Computed values

r2SCAN+rVV10 gives the band of the Si-O stretch of OH bonded to Si (mixed with the bend of OH bonded to Si; motion of the slab's own bonds; the lower in wavenumber of 2 such; 2 modes per cell) at the reacting site after the step O-Ru(C5H5)* + H2O + H2O → O-Ru(OH)* + CpH + H2O (earlier: RuCp2 binds at O-H and loses Cp as CpH) on α-cristobalite SiO2(101) with 4.9 single silanols per nm² (1.6 nm² cell) (remark: not checked against measurements; the product may have lower forms) an IR intensity per cell from the dynamic dipole normal to the surface of 110 km/mol.